DFT results

DFT-PBEsol gives interstitial cobalt in diamond cubic Si (q = +1, 2 unpaired spins) (remark: sensitive to a small gap between the defect's levels) a Co self-force constant (same in all directions) of 3.7 eV/Å².

r2SCAN+rVV10 gives the band of the bend of OH bonded to Si (the lower in wavenumber of 2 such; one mode per cell) at the reacting site after the step Mg-O-H* + Hf(NMe2)4 → Mg-O-Hf(NMe2)3* + HNMe2 (earlier: MgCp2 binds at O-H and loses Cp as CpH, then H2O replaces the grafted group's Cp with OH, releasing CpH) on α-cristobalite SiO2(101) with 4.9 single silanols per nm² (1.6 nm² cell) (remark: such values missed their lab check in r2SCAN+rVV10; the product may have lower forms) a harmonic vibrational wavenumber ν̃ of 1010 cm⁻¹ and a harmonic vibrational frequency upon H-to-D isotopic substitution of 773 cm⁻¹.

RPBE//r2SCAN+rVV10 predicts that the reaction Al(acnac)2* + F* + Hacnac(g) → Al(acnac)3* + HF(g) (acnac = 4-iminopent-2-en-2-olate) at a top Al atom (originally bonded to 3 F and 3 O) on fluorinated alpha-Al<sub>2</sub>O<sub>3</sub>(0001), 10.2 F/nm² (restructured surface, 1.37 nm² supercell) (remark: not checked against measurements; a state may be metastable; crowded by its periodic images; the surface has many rebuilt forms, and lower ones may exist) has a reaction energy of the ligand uptake step of 2.05 eV.

ωB97X-D3(BJ) gives the exit-channel complex of the gas-phase VCl4 + AlH(CH3)2 → VHCl3 + Al(CH3)2Cl ligand exchange (in the doublet electronic state) a S − ΣS(free reactants) at 298 K, 1 bar of -161.2 J/(mol K), a Cl···Al separation in the additional bonding contact between the reactants of 2.31 Å, a Cl–Al Mayer BO (additional inter-reactant bond) of 0.57, a total Hirshfeld charge of the reactant 1 fragment of -0.06 e and a sum of atomic spin populations over the first reactant of 1.06.

r2SCAN-D4//ωB97X-D3(BJ) gives the gas-phase dissociation VHEt3 → VEt3 + H (remark: not checked against measurements) a 0 K bond dissociation energy of 2.28 eV.

r2SCAN on HSE06 geometries predicts that Os on Si's site in 4H-SiC (P63mc) (4H polytype, charge -1, spin 1/2, on the hexagonal site of Si, about Cs symmetry, nucleus: Si with 4 C at 1.85 to 1.90 Å, 3.09 Å from the atom with the most spin, mean of 2 alike) (remark: the isotropic part lacks core polarization) has a ²⁹Si isotropic hf coupling (A<sub>xx</sub> + A<sub>yy</sub> + A<sub>zz</sub>)/3 of -21.7 MHz and a b(²⁹Si) (A∥ = a + 2b) of -1.55 MHz.

HSE06 on r2SCAN geometries gives an O atom (neighbours In at 2.11 Å (which has 5 O), In at 2.23 Å (5 O), In at 2.30 Å (6 O), In at 2.31 Å (6 O); 2.41 Å from the defect) at interstitial H (charge -1; as H on metal; nearest metals In at 1.9 Å, In at 2.0 Å, In at 2.8 Å, Zn at 3.0 Å and In at 3.2 Å) in amorphous oxide of In and Zn in the atomic ratio 5:1 (remark: such values missed their lab check; a learned potential made the glass; usually not the lowest form at this charge; includes a lasting rearrangement of the glass) a ¹⁷O NMR quadrupolar coupling parameter C_Q of -4.42 MHz and an EFG asymmetry parameter η of 0.41.

DFT-HSE06 predicts that the sulfur vacancy adjacent to a carbon dopant on a sulfur site in 2H-WS<sub>2</sub> (2H polytype, at the measured lattice, charge -1, Cs but nearly C3v symmetry, local vibrational mode: the 3rd highest of 3) has an ω<sub>harm</sub> of 557 cm⁻¹.

DFT (LDA) predicts that the antipolar Pbca phase of ZrO<sub>2</sub> with Y and Nb substituted on 6.25% and 6.25% of the cation sites, respectively (epitaxially strained to the (001) plane of the polar phase at +2% biaxial strain, in its own lowest-energy orientation, single Zr<sub>28</sub>Y<sub>2</sub>Nb<sub>2</sub>O<sub>64</sub> SQS) (remark: not checked against measurements) has a shortest axis of the pseudocubic unit cell of 4.909 Å, an intermediate edge length of the pseudocubic cell of 5.124 Å and a longest edge of the pseudocubic cell of 5.321 Å.

r2SCAN+rVV10 gives Sc-substituted Zn<sub>0.67</sub>Mg<sub>0.33</sub>O in the rocksalt structure (cation-site occupancy: 8.33% Sc, 4.17% compensating vacancies) (fully relaxed, single Zn<sub>26</sub>Mg<sub>16</sub>Sc<sub>4</sub>O<sub>48</sub> SQS) an average AIM (Bader) charge of Zn of 1.32 e, an average AIM (Bader) charge of Mg of 1.75 e, an average AIM (Bader) charge of Sc of 2.06 e and an average AIM (Bader) charge of O of -1.47 e.

RPBE gives diffusion of the interstitial C in bulk NiSi2 (remark: the same calculation in r2SCAN missed its lab check) an activation energy for migration of 0.45 eV.

DFT-HSE06 gives a phosphorus dopant on a silicon site adjacent to a nitrogen dopant on an oxygen site in tetragonal HfSiO<sub>4</sub> (I4<sub>1</sub>/amd) (charge -1, spin 1/2, about C1 symmetry, nucleus: N with 1 P at 1.56 Å and 2 Hf at 2.10 to 2.20 Å, part of the defect, 4.35 Å from the atom with the most spin) (remark: this charge is never the stable one) a ¹⁴N A-tensor eigenvalue of smallest magnitude of 0.84 MHz, a ¹⁴N A-tensor eigenvalue of intermediate magnitude of 0.88 MHz, a principal ¹⁴N hyperfine coupling constant of largest magnitude of 1.10 MHz and a core-polarization contribution to the ¹⁴N isotropic hyperfine coupling constant of 0.02 MHz.